Computed values

* BN (Fm-3m): rev-vdW-DF2 mass density 3.823 g/cm^3, nearest-neighbor distance averaged over all atoms 1.753 Å, length of lattice vector a 3.507 Å, shortest interatomic distance involving B 1.753 Å; vs experiment: BN (cubic, F-43m): density 3.48 g/cm³ (theoretical full density)
* Nb (Im-3m): r²SCAN mass density 8.574 g/cm^3, nearest-neighbor distance averaged over all atoms 2.859 Å, length of lattice vector a 3.302 Å, mean Nb-site bond distance (CN = 8) 2.859 Å; vs experiment: density 8.57 g/cm³ (cubic, 298 K), a = 3.307 Å (bcc)